Calculated properties

1. Cd3SbBr3 [Pm]: WC theoretical widest band gap in the vicinity of the Fermi level 0.686 eV, theoretical highest occupied to lowest unoccupied eigenvalue gap 0.686 eV
2. IrCoZn6 [Pmm2]: r2SCAN+rVV10 DOS near E_F (about ±0.4 eV) 0.409 states/eV per atom